{"compound": "F-43m CdTe(110) on Pnnm PtO2(110)", "method": "r2SCAN+rVV10 with HSE06 band edges", "valence offset (film less substrate) [eV]": 0.83, "conduction offset (film less substrate) [eV]": 0.01}
{"compound": "MnPS₃(001)/cubic ZrO₂(111) interface", "method": "r2SCAN+rVV10 with HSE06 band edges", "valence offset (film less substrate) [eV]": 0.50, "conduction offset (film less substrate) [eV]": -1.51}
{"compound": "Lu₂WO₆(100)/AlN(11-20) interface", "method": "r2SCAN+rVV10 with HSE06 band edges", "valence offset (film less substrate) [eV]": -2.61, "conduction offset (film less substrate) [eV]": -3.51}
{"compound": "monoclinic Al₂O₃(100)/NiO(100) interface", "method": "r2SCAN+rVV10 with HSE06 band edges", "valence offset (film less substrate) [eV]": -1.39, "conduction offset (film less substrate) [eV]": 0.62}
{"compound": "I41/amd HfSiO4(110) on C2/c GdNbO4(010)", "method": "r2SCAN+rVV10 with HSE06 band edges", "remark": "4f levels left out", "valence offset (film less substrate) [eV]": -0.44, "conduction offset (film less substrate) [eV]": 1.67}
{"compound": "Ba₂MgWO₆(110)/SiGe(110) interface", "method": "r2SCAN+rVV10 with HSE06 band edges", "valence offset (film less substrate) [eV]": -3.91, "conduction offset (film less substrate) [eV]": -0.63}
{"compound": "ZrSe₃(001)/Ba₂ZnBi₂(011) interface", "method": "r2SCAN+rVV10 with HSE06 band edges", "valence offset (film less substrate) [eV]": -1.34, "conduction offset (film less substrate) [eV]": -0.43}
{"compound": "SrNb₂O₆(101)/Ge₄As₂Te₇(0001) interface", "method": "r2SCAN+rVV10 with HSE06 band edges", "valence offset (film less substrate) [eV]": -3.51, "conduction offset (film less substrate) [eV]": 0.83}
{"compound": "MgSiAs₂(001)/ZnSnP₂(100) interface, lattice match 3", "method": "HSE06", "remark": "not checked against measurements", "valence offset (film less substrate) [eV]": 0.06, "conduction offset (film less substrate) [eV]": 0.10}
{"compound": "K₃Sb(0001)/Ga₄GeO₈(20-1) interface", "method": "r2SCAN+rVV10 with HSE06 band edges", "valence offset (film less substrate) [eV]": 4.58, "conduction offset (film less substrate) [eV]": 1.20}
{"compound": "Te(10-10)/Sr₂GeSe₄(100) interface", "method": "r2SCAN+rVV10 with HSE06 band edges", "valence offset (film less substrate) [eV]": 0.87, "conduction offset (film less substrate) [eV]": -1.35}
{"compound": "R-3m B6O(0001) on C2/c Nb2O5(100)", "method": "r2SCAN+rVV10 with HSE06 band edges", "valence offset (film less substrate) [eV]": 1.07, "conduction offset (film less substrate) [eV]": -0.24}
{"compound": "ZnSiAs₂(100)/CuBr(100) interface, lattice match 2", "method": "r2SCAN+rVV10 with HSE06 band edges", "remark": "this method missed its lab check", "valence offset (film less substrate) [eV]": 0.12, "conduction offset (film less substrate) [eV]": -0.38}
{"compound": "BaTe₂(100)/Cu₂CdSnTe₄(101) interface", "method": "r2SCAN+rVV10 with HSE06 band edges", "valence offset (film less substrate) [eV]": -0.17, "conduction offset (film less substrate) [eV]": 0.40}
{"compound": "SrSb₂O₆(10-12)/SrBi₂Ta₂O₉(100) interface", "method": "r2SCAN+rVV10 with HSE06 band edges", "valence offset (film less substrate) [eV]": -0.73, "conduction offset (film less substrate) [eV]": 0.39}
{"compound": "Li₃NbO₄(100)/Cs₂S(001) interface", "method": "r2SCAN+rVV10 with HSE06 band edges", "valence offset (film less substrate) [eV]": -2.54, "conduction offset (film less substrate) [eV]": -0.28}
{"compound": "t-ZrO₂(001)/AlP(100) interface", "method": "r2SCAN+rVV10 with HSE06 band edges", "valence offset (film less substrate) [eV]": -3.26, "conduction offset (film less substrate) [eV]": 0.17}
{"compound": "CaPdF₆(01-12)/WS₂(0001) interface", "method": "r2SCAN+rVV10 with HSE06 band edges", "valence offset (film less substrate) [eV]": -3.79, "conduction offset (film less substrate) [eV]": -0.86}
{"compound": "GaAs(100)/CuBr(100) interface, lattice match 2", "method": "r2SCAN+rVV10 with dielectric-dependent hybrid r2SCAN band edges", "remark": "not checked against measurements", "valence offset (film less substrate) [eV]": 0.29, "conduction offset (film less substrate) [eV]": -1.04, "lab value": "the interface of GaAs with CuBr: valence band offset 0.85 eV (GaAs's edge is the higher, photoemission), conduction band offset 0.74 eV (CuBr's edge is the higher, photoemission)"}
{"compound": "I-42d CuInSe2(110) on P-4m2 AlInAs2(112) [zincblende (110)], fit 2", "method": "r2SCAN+rVV10 with dielectric-dependent hybrid r2SCAN band edges", "remark": "not checked against measurements", "valence offset (film less substrate) [eV]": 0.02, "conduction offset (film less substrate) [eV]": -0.80}
{"compound": "CdGeAs₂(110)/InP(110) interface", "method": "HSE06", "remark": "not checked against measurements", "valence offset (film less substrate) [eV]": 0.45, "conduction offset (film less substrate) [eV]": -0.48}
{"compound": "Ba₃TiS₅(001)/SrHfO₃(010) interface", "method": "r2SCAN+rVV10 with HSE06 band edges", "valence offset (film less substrate) [eV]": 3.30, "conduction offset (film less substrate) [eV]": -0.23}
{"compound": "NiO(100)/CuBr(100) interface", "method": "r2SCAN+rVV10 with HSE06 band edges", "valence offset (film less substrate) [eV]": -0.99, "conduction offset (film less substrate) [eV]": 1.45}
{"compound": "cubic CdS(110)/CdSnP₂(110) interface", "method": "r2SCAN+rVV10 with dielectric-dependent hybrid r2SCAN band edges", "remark": "not checked against measurements", "valence offset (film less substrate) [eV]": -1.22, "conduction offset (film less substrate) [eV]": 0.09}